Simulation summary

C4 Hf1 Si2 Ti1(11-20) surface (P3m1), d_slab = 8.1 Å; rev-vdW-DF2 (remark: doubtful: it includes the strain energy of another functional's geometry); surface energy 1.81 J/m2
ordered InP0.5As0.5(110) surface (I-42d), d_slab = 8.6 Å; PET-OMat-S+D3(BJ) (machine-learned potential); surface energy 0.71 J/m2
CePt2Si2 (P4/nmm), (100) surface, 4.2 Å film; DFT (PBEsol); surface energy 1.60 J/m2
Ge2 Ir1 Ni1 Pd2(001) surface (P-4m2), d_slab = 19.3 Å; DFT (PBE); surface energy 1.16 J/m2
Pt2GeSi (Pmc21), (010) surface, 6.1 Å film; DFT (PBE); surface energy 1.57 J/m2
ordered Ta0.5Nb0.5B(010) surface (Amm2), d_slab = 9.8 Å; PET-OMAD-S (machine-learned potential); surface energy 3.91 J/m2
Al2 As3 In1(11-20) surface (P3m1), d_slab = 6.2 Å; PET-OMAD-S (machine-learned potential); surface energy 0.69 J/m2
2H delafossite CuInO2(11-20) surface, d_slab = 6.6 Å; DFT (PBEsol); surface energy 0.91 J/m2
Pt1 Se1 Te1(11-20) surface (P3m1), d_slab = 9.8 Å; DFT (PBE) (remark: doubtful: it includes the strain energy of another functional's geometry); surface energy 0.86 J/m2
Pd3 Rb2 Se4(010) surface (Fddd), d_slab = 8.3 Å; r2SCAN meta-GGA; surface energy 0.79 J/m2
Al5 As6 Ga1(100) surface (C2/m), d_slab = 6.7 Å; DFT (PBE); surface energy 0.54 J/m2
Ge1 O2(001) surface (P4_32_12), d_slab = 5.5 Å; SevenNet-l3i5 (machine-learned potential); surface energy 1.39 J/m2
KO3Cl phase II(11-20) surface (R3m), d_slab = 14.3 Å; r2SCAN meta-GGA; surface energy 0.18 J/m2
HfZrO4 (P21), (001) surface, 15.6 Å film; PET-OMAD-S (machine-learned potential); surface energy 2.26 J/m2
Mo2 N1(11-20) surface (R-3m), d_slab = 4.4 Å; PET-OMat-S (machine-learned potential); surface energy 2.51 J/m2
P2 S1 Si2(010) surface (Cmc2_1), d_slab = 9.4 Å; DFT (PBE) (remark: doubtful: it includes the strain energy of another functional's geometry); surface energy 0.68 J/m2
As1 Li2 P1 Zn2(11-20) surface (R3m), d_slab = 8.3 Å; DFT (PBE); surface energy 0.50 J/m2
Mo1 O1 S1(100) surface (Cmmm), d_slab = 13.8 Å; MACE-MPA-0 (machine-learned potential); surface energy -0.31 J/m2
ZrSiO4 (F-43m), (110) surface, 11.7 Å film; PW91; surface energy 1.41 J/m2
Mo(001) surface (Im-3m), d_slab = 6.3 Å; PW91 (remark: doubtful: it includes the strain energy of another functional's geometry); surface energy 3.15 J/m2; vs measured: Mo (bcc, Im-3m): mean surface energy = 2.2 J/m²
chalcopyrite LiGaSe2(110) surface, d_slab = 8.3 Å; DFT (PBEsol); surface energy 0.45 J/m2
Cu5 Ni1(010) surface (C2/m), d_slab = 3.8 Å; DFT (PBEsol); surface energy 1.96 J/m2
ordered Hf0.5Ti0.5Si2(001) surface (P2/c), d_slab = 4.2 Å; DFT (PBE) (remark: doubtful: it includes the strain energy of another functional's geometry); surface energy 1.87 J/m2
Al3 As1 P2(11-20) surface (P3m1), d_slab = 9.8 Å; SevenNet-l3i5 (machine-learned potential); surface energy 0.79 J/m2